HSE06 predicts that Bi₂O₂Se (I4/mmm, #139) (uniaxial strain ∥ [100]: +1%, transverse dimensions constant) has a theoretical smallest direct gap of 1.980 eV.

PET-MAD-S 1.6 (machine-learned potential) predicts that SrGe2Bi (P4/mmm) has a bulk modulus of 49 GPa.

r2SCAN gives Al₃P₂As (P3m1, #156) (+1.5% [11̄00] uniaxial strain) a volume of 21 Å³/atom.

rMS-RPBEl predicts that MnGa₄ (Im3̄m, #229) (under an applied pressure of 4 GPa) has a volume of 17 Å³/atom.